[DFT (r2SCAN)] cubic Li3TaS4 [P-43m, No. 215]: density = 2.45 g/cm³, cohesive energy = 4.40 eV/atom
[DFT (r2SCAN)] orthorhombic NbMnBe [Imma, No. 74]: density = 6.69 g/cm³, energy above competing phases = 2 meV/atom, cohesive energy = 4.62 eV/atom, states at Fermi level = 0.45 per eV per atom
[DFT (r2SCAN)] hexagonal Li2MgSi [P6_3mc, No. 186]: density = 1.60 g/cm³, energy above competing phases = -26 meV/atom, cohesive energy = 2.66 eV/atom, states at Fermi level = 0.07 per eV per atom
[DFT (PBE)] hexagonal Rh12As7 [P-6, No. 174]: density = 10.38 g/cm³, energy above competing phases = 66 meV/atom, cohesive energy = 5.10 eV/atom, states at Fermi level = 0.65 per eV per atom
[DFT (r2SCAN)] hexagonal manganese bismuth [P6_3/mmc, No. 194]: density = 8.90 g/cm³, energy above competing phases = 42 meV/atom, cohesive energy = 2.76 eV/atom, states at Fermi level = 0.27 per eV per atom [expt.: MnBi (low-temperature phase (LTP), P63/mmc): density 9.013 g/cm³ (calculated from unit cell)]
[r2SCAN+rVV10] trigonal TlC8F [P3, No. 143]: density = 4.67 g/cm³, energy above competing phases = 35 meV/atom, cohesive energy = 6.83 eV/atom
[DFT (PBE)] orthorhombic LuPtGa2 [Cmcm, No. 63], non-spin-polarized: density = 11.65 g/cm³, cohesive energy = 4.62 eV/atom, states at Fermi level = 0.34 per eV per atom
[DFT (PBE)] monoclinic K2ZrSe3 [C2/m, No. 12]: density = 3.83 g/cm³, cohesive energy = 3.99 eV/atom
[DFT (r2SCAN)] hexagonal sodium bismuth fluoride: density = 6.51 g/cm³, energy above competing phases = 14 meV/atom, cohesive energy = 3.90 eV/atom
[r2SCAN+U] tetragonal Na2HgMoF4 [I4/m, No. 87]: density = 4.59 g/cm³, energy above competing phases = 192 meV/atom
[DFT (PBE)] CsH4BO4 [I-4]: density = 2.68 g/cm³, cohesive energy = 4.35 eV/atom
[DFT (r2SCAN)] tetragonal ScNiSi [P4/nmm, No. 129], non-spin-polarized: density = 4.75 g/cm³, cohesive energy = 5.27 eV/atom, states at Fermi level = 0.963 per eV per atom
[r2SCAN+rVV10] orthorhombic cesium tin triiodide [Pnma, No. 62]: density = 4.61 g/cm³, energy above competing phases = 15 meV/atom, cohesive energy = 2.78 eV/atom
[DFT (r2SCAN)] orthorhombic MnRhIr [Imm2, No. 44]: density = 14.02 g/cm³, energy above competing phases = 91 meV/atom, cohesive energy = 5.49 eV/atom, states at Fermi level = 1.05 per eV per atom
[DFT (r2SCAN)] orthorhombic SrMgH4 [Cmc2_1, No. 36]: density = 2.59 g/cm³, energy above competing phases = -6 meV/atom, cohesive energy = 2.63 eV/atom
[DFT (PBE)] tetragonal RbNa2SbS4 [I-42m, No. 121]: density = 2.67 g/cm³, energy above competing phases = -23 meV/atom, cohesive energy = 3.08 eV/atom
[DFT (PBE)] K2NiAs2 [Cmcm]: density = 3.62 g/cm³, energy above competing phases = 167 meV/atom, cohesive energy = 2.75 eV/atom, states at Fermi level = 0.79 per eV per atom
[r2SCAN+U] Fe3O5 [C2/c]: density = 4.98 g/cm³
[DFT (r2SCAN)] ThPdSn [Pnma]: density = 10.66 g/cm³, energy above competing phases = 95 meV/atom, cohesive energy = 5.29 eV/atom, states at Fermi level = 0.44 per eV per atom
[DFT (r2SCAN)] orthorhombic KCu4Se4 [Cmmm, No. 65]: density = 4.77 g/cm³, energy above competing phases = 8 meV/atom, cohesive energy = 3.38 eV/atom, states at Fermi level = 0.49 per eV per atom
[DFT (r2SCAN)] orthorhombic CoNiP [Pnma, No. 62]: density = 7.79 g/cm³, energy above competing phases = 70 meV/atom, cohesive energy = 4.69 eV/atom, states at Fermi level = 0.31 per eV per atom
[DFT (PBE)] tetragonal Mn3NiPd2 [P4/mmm, No. 123]: density = 8.81 g/cm³, energy above competing phases = 27 meV/atom, cohesive energy = 4.20 eV/atom, states at Fermi level = 0.18 per eV per atom
[r2SCAN+U] monoclinic FePdF6 [C2/m, No. 12]: density = 3.15 g/cm³, energy above competing phases = 59 meV/atom
[DFT (PBE)] C49 zirconium disilicide: density = 4.86 g/cm³, energy above competing phases = -34 meV/atom, cohesive energy = 5.77 eV/atom, states at Fermi level = 0.23 per eV per atom [expt.: density 4860 kg/m³ (orthorhombic)]